Calculated properties

monoclinic ZrO2 in P21/c, La on Zr's site next to interstitial H, charge +1, spin 1/2, about C1 symmetry, nucleus: Zr with 7 O at 2.03 to 2.32 Å, 3.95 Å from the atom with the most spin by DD-PBE0 on HSE06 geometries (remark: a lower, rearranged state exists; the isotropic part lacks core polarization) -> ⁹¹Zr dipolar hyperfine term T (A∥ = a$_{iso}$ + 2T) -4.06 MHz